Calculated properties

ordered Hf0.5Zr0.5O2 (space group P-1, #2), W substitutional on Hf (W_{Hf}), an ordered alloy
functional: r2SCAN with HSE06 band edges
remark: a charge may not be stable; the carriers may be the host's own; a further charge may be stable
lowest stable charge state q: -4 e

the reaction Ru(EtCp)2* + H* → Ru(EtCp)* + EtCpH* on Ru(10-15) precovered with 11.8 H per nm², 1.69 nm² cell, EtCpH: 1-ethylcyclopentadiene
functional: harmonic transition-state theory on rev-vdW-DF2
remark: this method missed its lab check on clean surfaces' barriers; an adsorbate's ring lies on the surface, and has nearly left its metal; an adsorbed state may be short-lived; the barrier may be too low, as DFT didn't follow the whole path; DFT didn't follow the whole path; may be too fast, as any rise to the separated fragments isn't counted
log10 of the forward rate coefficient in s⁻¹ per surface site at 200 °C, for unit coverages of the reactants: 2.1
log10 of the forward rate coefficient in s⁻¹ per surface site at 300 °C, for unit coverages of the reactants: 4.1
log10 of the forward rate coefficient in s⁻¹ per surface site at 400 °C, for unit coverages of the reactants: 5.5

atomic N on the Rh(211) stepped surface, the most weakly bound atom of an adsorbed layer of 9.9 N atoms/nm² (7 per cell), with the others left on the surface, most stable site
functional: rev-vdW-DF2
remark: metastable, as a structure with two adatoms bonded lies lower
lowest of three vibrational eigenfrequencies with only the N atom free to move: 458 cm-1
middle of the three vibrational frequencies of N (host atoms fixed): 522 cm-1
N vibrational frequency (highest of three modes, frozen lattice): 654 cm-1

amorphous In-Zn oxide (In:Zn = 2:1), H atom (of a hydroxyl; nearest O at 0.980 and 1.91 Å; its O has Zn at 1.98 Å (which has 4 O), In at 2.21 Å (3 O)) at interstitial H (charge -1; as a hydroxyl; nearest metals Zn at 2.4 Å, In at 2.5 Å, Zn at 2.6 Å, In at 2.8 Å and In at 3.1 Å)
functional: r2SCAN
remark: such values missed their lab check, which had only other elements; a learned potential made the glass; metals trap two of the electrons, and in HSE06 such forms are almost never as stable as charge +1; includes a lasting rearrangement of the glass
²H quadrupolar coupling constant (C_Q): 0.250 MHz
asymmetry parameter of the nuclear quadrupole interaction: 0.04

bixbyite indium(III) oxide (space group Ia-3, #206), Gd substitutional on In (Gd_{In}), C2-symmetric In site, neutral
functional: HSE06 (partly with r2SCAN force constants) + T-matrix and Boltzmann transport
remark: the same calculation in r2SCAN missed its lab check
κph (T = 300 K, n_def = 1 × 10¹⁷ cm⁻³): 12.8 W/m·K
kL (300 K, defect conc. 1e18 cm⁻³): 12.7 W/m·K
lattice thermal conductivity at 300 K for a defect concentration of 1 × 10¹⁹ cm⁻³: 12.7 W/m·K
phonon thermal conductivity at 300 K and a defect density of 1 × 10²⁰ cm⁻³: 12.2 W/m·K
lattice part of the thermal conductivity at 300 K with 1 × 10²¹ defects per cm³: 9.75 W/m·K

(0001) face of 4H-SiC fully covered with OH, one on each surface Si atom, ordered monolayer of the silanetriol C12H25F3O3Si (O-H* + R-Si(OH)3 → O-Si(OH)2R* + H2O, R = 12,12,12-trifluorododecyl), 4.07 molecules per nm², 1 per cell
functional: rev-vdW-DF2
remark: this kind of calculation missed its lab check; on the hexagonally stacked one of this polytype's two terraces; such tilts were far too large; the silanes aren't cross-linked
tail-group tilt (from surface normal): 43 °

reaction Ti(N(CH3)2)3(Cp)* → Ti(N(CH3)2)3* + (Cp)* on Si/Ti-terminated C54-TiSi2(131) (axes a < b < c)
functional: optB88-vdW//rev-vdW-DF2
remark: this method puts whole depositions too far uphill; an adsorbate's ring lies on the surface, and has nearly left its metal
reaction energy with each species adsorbed separately: -2.69 eV

amorphous gallium-zinc oxide (1:5 Ga:Zn), Zn atom (bonded to 4 O; 3.18 Å from the defect) at an O vacancy with one H 2.8 Å away (charge -1; as H on metal; the missing O was bonded to 1 Ga and 2 Zn; the metals nearest to the vacant site are Zn at 1.5 Å, Ga at 1.6 Å, Zn at 1.9 Å, Zn at 3.2 Å and Zn at 3.5 Å)
functional: r2SCAN
remark: not checked against measurements; a learned potential made the glass; metals trap two of the electrons, and in HSE06 such forms are almost never as stable as charge +1; without the cell's charged background, about 0.2 eV higher per unit of positive charge; with the core hole its sign may differ
Zn 1s BE shift (initial state only) vs. mean Zn BE of the defect-free film: 0.02 eV
Zn 1s binding energy shift in the initial-state approximation, relative to the same atom without the defect: -0.13 eV

reaction NiCp2(g) + 43/4 O2(g) → Ni(s) + 10 CO2(g) + 7/2 H2(g) + 3/2 H2O(g)
functional: CCSD(T) with measured sublimation enthalpies
ΔH_298K for the reaction: -47.14 eV

Ru diffusion along the coincidence interface of Mo(110) with Ti-terminated TiN(111), matched at 14:13 surface cells, rotated by 0.8°, TiN strained by 0.2% and -2.7%
functional: r2SCAN
remark: this method missed its lab check; an idealized interface
energy of substitutional Ru relative to the lowest-energy Ru configuration there: 0.00 eV
energy of the Ru–vacancy pair on the Mo lattice sites above the Ru ground-state configuration there: 2.58 eV
Ru interstitial(cy) energy relative to the Ru ground-state configuration there: 3.81 eV

gas-phase dissociation Zr(MeCp)(OMe) → Zr(MeCp) + OCH3
functional: CCSD(T)//ωB97X-D3(BJ)
remark: not checked against measurements; a ground state's spin is unsure
0 K bond dissociation energy: 5.39 eV

GaN(10-10) surface with each top-layer Ga capped by one NH2 and each top-layer N by one H, band of the antisymmetric N-H stretch of weakly hydrogen-bonded NH2 bonded to Ga and Hf (one mode per cell) at the reacting site after the step N-H* + HfCl4 → N-HfCl3* + HCl, 1.0 nm² cell
functional: rev-vdW-DF2
remark: the product may have lower forms
vibrational frequency in the harmonic approximation: 3373 cm-1

amorphous gallium-zinc oxide (2:1 Ga:Zn), O atom (bonded to 1 Ga and 2 Zn; 3.39 Å from the defect) at an O vacancy (charge +2; the missing O was bonded to 2 Ga and 1 Zn; nearest metals Ga at 1.9 Å, Ga at 2.0 Å, Zn at 2.0 Å, Zn at 3.2 Å and Ga at 3.3 Å)
functional: HSE06 on r2SCAN geometries
remark: such values missed their lab check; a learned potential made the glass; includes a lasting rearrangement of the glass
¹⁷O quadrupolar coupling constant C_Q: 5.23 MHz

cubic gallium(III) phosphide, Os substitutional on Ga (Os_{Ga}), net spin 0 μB at charge +1 and 1 μB at charge 0
functional: HSE06
ΔQ (+1/0): 2.17 amu^½ Å
ΔR_max between charge states +1 and 0: 0.13 Å

YAG (yttrium aluminum garnet), Re substitutional on Y (Re_{Y})
functional: DD-RSH-CAM
emission linewidth at 300 K for electron capture by the +2 charge state: 0.89 eV

hexagonal La2O3 (space group P-3m1), Ni on La's site, charge +1, spin 2, about Cs symmetry, nucleus: Ni with 4 O at 1.86 to 1.93 Å, part of the defect and with the most spin
functional: r2SCAN on HSE06 geometries
remark: transition-metal guests' couplings missed their lab check; a lower, rearranged state exists; much of the isotropic part may be the PAW potential's error; the orbital term is left out, and may be large
⁶¹Ni isotropic hyperfine coupling constant a_iso: 36.4 MHz